[In(C10H13N2O8)(H2O)]⁰(aq), capped trigonal prismatic, singlet, ligand bound by 2 amine N and 4 carboxyl O, protonated at carboxyl O; ligand, in any protonation state: ethylenediaminetetraacetate
functional: ωB97M-V/SMD//B3LYP-D4 with 12 explicit outer waters
net IAO charge on the outer-sphere waters: 0.05 e

BeSe (space group F-43m, #216), pure shear stress on the (111) plane in the [-1-12] direction
functional: r2SCAN meta-GGA
length of the most stretched Be–Se bond at 17.5% shear strain: 2.287 Å
length of the most stretched Be–Se bond at 21% shear strain: 2.313 Å
length of the most stretched Be–Se bond at 24.5% shear strain: 2.353 Å
length of the most stretched Be–Se bond at 28% shear strain: 2.419 Å
length of the most stretched Be–Se bond at 29.8% shear strain: 2.477 Å
length of the most stretched Be–Se bond at 30.6% shear strain: 2.510 Å

subsurface interstitial H under the ferromagnetic Ni(111) surface, weakest-bound H at 14.7 atoms/nm² (7/cell), most stable site at 2.15–4.3 Å depth, others still adsorbed
functional: BEEF-vdW on rescaled rev-vdW-DF2 geometries
remark: the same calculation in rev-vdW-DF2 missed its lab check on pure metals
relative energy vs. surface H: 0.58 eV

Ru(hexafluoroacetylacetonate)* + O* → Ru* + CF3C(O)2CHC(CF3)O* on Ru(0001), hfac: hexafluoroacetylacetonate
functional: optB88-vdW//rev-vdW-DF2
remark: the same calculation in rev-vdW-DF2 missed its lab check; the saddle is only one stage's, and another may be higher; the barrier may be far too high, as the path may not begin at the reactant's lowest pose; DFT didn't follow the whole path
E_act vs. separately adsorbed reactants: 1.62 eV

4H-SiC/SiO2 heterostructure formed on the polar faces (model no. 3), Si atom (bonded to 1 H at 1.79 Å and 4 C at 1.89 to 1.93 Å; bonded to the added H; 6.4 Å into the 4H-SiC from the interface at the C face (000-1) of 4H-SiC) at interstitial H (charge -1; 7.0 Å into the 4H-SiC from the interface at the C face (000-1) of 4H-SiC) in a stack
functional: r2SCAN ΔSCF on HSE06 geometries
remark: atoms' shifts narrowly missed their lab check; one small model of the interface; the frozen core made Si's shifts 12% too large in test molecules
Si 2p binding energy shift with respect to the same atom without the defect: -0.54 eV

gas-phase ion-pair formation e⁻ + Fe(CO)4(NMe3) → Fe(CO)3(NMe3)⁻ + CO⁺ + e⁻
functional: B2GP-PLYP-D3(BJ)//ωB97X-D3(BJ)
remark: not checked against measurements; the double hybrid and the other functionals disagree
thermodynamic energy threshold E_thr at 0 K: 16.74 eV

gaseous NbF5(C2H4), name: (ethylene)pentafluoroniobium
functional: binary-encounter-Bethe (BEB) theory on G0W0 levels//ωB97X-D3(BJ)
remark: not checked against measurements
electron collisional ionisation rate coefficient in a Maxwellian plasma with kT_e = 2 eV: 7e-17 m³/s
electron collisional ionisation rate coefficient in a Maxwellian plasma with kT_e = 3 eV: 9.6e-16 m³/s
electron collisional ionisation rate coefficient in a Maxwellian plasma with kT_e = 5 eV: 9.6e-15 m³/s
electron collisional ionisation rate coefficient in a Maxwellian plasma with kT_e = 10 eV: 7e-14 m³/s

amorphous indium zinc oxide with an atomic In:Zn ratio of 1:2, Zn atom (neighbours O at 1.94, 1.98 and 1.99 Å; H at 1.67 Å; nearest metal Zn at 2.98 Å; 1.67 Å from the defect) at an O vacancy holding one H (charge -1; as H on metal; the missing O was bonded to 3 In and 1 Zn; nearest metals In at 2.2 Å, In at 2.2 Å, Zn at 2.3 Å, In at 2.3 Å and In at 3.1 Å)
functional: r2SCAN meta-GGA
remark: not checked against measurements; a learned potential made the glass; it may ionize in a larger cell; metals trap two of the electrons, and in HSE06 such forms are almost never as stable as charge +1; without the cell's charged background, about 0.2 eV higher per unit of positive charge; with the core hole its sign may differ
Zn 1s binding energy shift in the initial-state approximation, relative to the Zn mean in the pristine film: 0.33 eV
initial-state chemical shift of the Zn 1s XPS binding energy from the same atom's defect-free value: 0.62 eV

AlN, substitutional tungsten impurity at the aluminum site, charge 0, spin 3/2, about Cs symmetry, nucleus: N with 3 Al at 1.87 to 1.89 Å and 1 W at 2.00 Å, 2.0 Å from the atom with the most spin, mean of 2 alike
functional: PBEsol on HSE06 geometries
remark: the ground state is unsure
a_iso(¹⁴N): -0.18 MHz
nitrogen-14 anisotropic hyperfine parameter (A∥ − a)/2: 1.22 MHz
¹⁴N nuclear quadrupole coupling constant: -0.54 MHz
atomic spin population (Voronoi partitioning): 0.134 electrons

cubic ZnS (F-43m) with Al on 6.25% of the Zn sites (1.6×10²¹ cm⁻³), periodic array of neutral dopants, at the undoped r2SCAN lattice
functional: r2SCAN meta-GGA
remark: the same calculation in HSE06 missed its lab check
Δm*_opt/m*_opt due to SOC (rigid-band undoped host, same electron count): 0.0 %

glassy GeSe2, one H2O molecule, at the transition state in the bottleneck of one simulation cell, centered 2.38 Å from the nearest atom of the unperturbed glass, shortest contact H···Se 2.55 Å
functional: r2SCAN+rVV10
remark: a learned potential made the glass
harmonic vibrational frequency of the guest's 7th highest mode with the glass atoms frozen: 170 1/cm
harmonic vibrational frequency of the guest's 8th highest mode with the glass atoms frozen: 130 1/cm

α-CaF2, substitutional sodium impurity at the calcium site next to a substitutional lanthanum impurity at the calcium site, global-minimum configuration found for each charge state
functional: DD-r2SCAN
remark: not checked against measurements
relaxation volume in charge state 0: 10.8 Å³
lowest (most negative or least positive) strain derivative of the formation energy among defect orientations, (001) biaxial tension, q = 0: -95 meV/%
largest (most positive or least negative) strain derivative of the formation energy among defect orientations, (001) biaxial tension, q = 0: -84 meV/%
rate of change of the formation energy with uniaxial-stress tensile strain along [110], q = 0, lowest value over orientations: -26 meV/%
strain derivative of the defect formation energy for uniaxial stress along [110] (tensile strain positive), charge state 0, maximum over defect orientations: -20 meV/%

a 5-atom Cu cluster on bare Si0.5Ge0.5(100), with buckled dimers (p(2×2)), lowest form found, unreacted with the surface
functional: r2SCAN+rVV10
remark: this method missed its lab check; an atom lies within the surface; includes a change of depth between the clusters; rests on an intact structure that is metastable against reacting with the surface
E_(N−1) + E_1 − E_N (adsorbed clusters and isolated adatom): 0.50 eV
fragmentation energy into adsorbed clusters of 3 and 2 atoms: 0.54 eV

HfZrO4 (space group Pc), Al on Zr's site next to Ti on Hf's site, polar orthorhombic phase, Hf and Zr in alternate (001) planes, charge -2, spin 1/2, about C1 symmetry, nucleus: O with 1 Ti at 2.03 Å, 1 Zr at 2.06 Å and 1 Hf at 2.11 Å, 2.03 Å from the atom with the most spin
functional: HSE06 hybrid DFT
a_iso(¹⁷O): 4.38 MHz
¹⁷O dipolar hyperfine coupling T (A∥ = a_iso + 2T): -1.73 MHz
quadrupolar coupling constant χ of oxygen-17: 1.80 MHz
η_EFG: 0.35
atomic spin population (Voronoi partitioning): 0.011 electrons
N_s↑ − N_s↓ in the atom's PAW sphere: -0.001 electrons

the reaction CCHCH2CHCCH2CH2CO* + O* → CCHCH2CHCCHCH2CO* + OH* on Pt(111)
functional: harmonic transition-state theory on optB88-vdW//rev-vdW-DF2
remark: the same calculation in rev-vdW-DF2 missed its lab check on barriers
log10 of the forward rate constant in s⁻¹ at 200 °C, per site at unit coverages: -0.8
log10 of the forward rate constant in s⁻¹ at 300 °C, per site at unit coverages: 1.7
log10 of the forward rate constant in s⁻¹ at 400 °C, per site at unit coverages: 3.5
log10(k_rev/s⁻¹) at 300 °C, per site at unit coverages: 2.1

clean Al(111), ordered monolayer of the carboxylic acid C13H23F3O2 (R-COOH → RCOO* + ½ H2, R = 12,12,12-trifluorododecyl), 4.15 molecules/nm², 2 per cell
functional: optB88-vdW on rev-vdW-DF2 geometries
remark: this kind of calculation missed its lab check; such changes were mostly too negative; noisy by about 0.05 eV; a thicker slab binds a little more weakly
ΔWF upon coating: -0.22 eV

reaction Ir(cod)(Cp)* → Ir(cyclo[CCH2CH2CHCHCH2CH2CH])(Cp)* + H* on Ir(211) precovered with 1.6 (Cp) per nm², 1.82 nm² cell, cod: 1,5-cyclooctadiene
functional: rev-vdW-DF2
remark: this method missed its lab check on clean surfaces' barriers; the barrier may be far too high, as the path may not begin at the reactant's lowest pose; the clean surface was searched harder than the layer
transition-state destabilization relative to the clean surface, both energies referenced to the gas (positive = less stable): 0.69 eV

fluorinated wurtzite ZnO(0001), with 5.6 bridging F per nm², surface Zn atom (bonded to 3 O and F; 1.2 Å below the adsorbate-free surface's top heavy atom; one of 4 alike) beside reacted acetic acid (split into C2H3O2 (on Zn) and H (on F)), at a coverage of 0.92/nm²
functional: r2SCAN on r2SCAN+rVV10 geometries
remark: the slab has an unscreened polarization field; other products may be lower
Bader atomic charge q(Zn) in the electronic ground state: 1.32 e
Bader charge on Zn in the core-hole state, including the charge of the hole: 1.91 e
initial-state ΔBE(Zn 2p3/2) range across like atoms (max − min): 0.44 eV

(2×1)-reconstructed Si(100) surface with one H per dimer atom, to which 5.1 HCl per nm² are then added, recoil ejection of Cl from the surface, topmost Cl, bonded to 1 surface Si atom, initial velocity along the outward normal, 1.18 nm² supercell, T = 0 K
functional: r2SCAN meta-GGA
remark: this method missed its lab check on differences between elements' cohesive energies
vertical dissociation energy for removing a neutral chlorine atom at fixed geometry: 4.46 eV

reaction Mo(CH2CHCH2)Cp(CO)2* → Mo(CH2CHCH2)(CO)2* + (Cp)* on Mo(110) precovered with 4.6 O per nm², surface cell area 1.75 nm²
functional: r2SCAN+rVV10//rev-vdW-DF2
remark: the same calculation in rev-vdW-DF2 missed its lab check on clean surfaces' barriers; the barrier may be too high, as the path starts above the reactants' lowest state; DFT didn't follow the whole path
activation energy from the adsorbed reactant: 2.40 eV

transition state for conversion of Al(CH3O)(CH3)2 and CH3OH into Al(CH3O)2(CH3) and CH4 by homogeneous vapor-phase protonolysis, on the singlet potential energy surface
functional: ωB97X-D3(BJ)
r(H–C) for the bond being formed: 1.48 Å
Mayer bond index for the forming H-C bond: 0.39

α-cristobalite SiO2(101) with 4.9 single silanols per nm², reaction O-BF2* + H2O → O-BF(OH)* + HF (co-reactant's ligand exchange; following O-H* + BF3 → O-BF2* + HF; the grafted B is bonded to one O of the surface), 1.63 nm² cell
functional: transition-state theory on r2SCAN+rVV10
remark: this method missed its lab check on barriers; the products lie above the transition state
base-10 log of the elementary-step rate constant, in s⁻¹, from the adsorbed initial state at 300 °C: 6.6
base-10 log of the elementary-step rate constant, in s⁻¹, from the adsorbed initial state at 400 °C: 7.5

GaN, substitutional magnesium impurity at the gallium site next to a substitutional calcium impurity at the gallium site, charge 0, spin 1, about C1 symmetry, nucleus: Ga with 4 N at 1.93 to 1.94 Å, 1.93 Å from the atom with the most spin
functional: r2SCAN on HSE06 geometries
remark: the isotropic part lacks core polarization; in a test radical the isotropic part was over 25% off the all-electron value
⁶⁹Ga isotropic hyperfine coupling: -49.7 MHz
⁶⁹Ga anisotropic hyperfine parameter b (A∥ = a + 2b): 0.96 MHz

atomic B on the stepped Rh(211) surface, 1.4 B atoms/nm², most stable site
functional: BEEF-vdW on rescaled rev-vdW-DF2 geometries
remark: the same calculation in rev-vdW-DF2 missed its lab check on pure metals
ΔE_B = E(B*) + (3/2) E(H2, gas) − E(*) − E(BH3, gas): -1.85 eV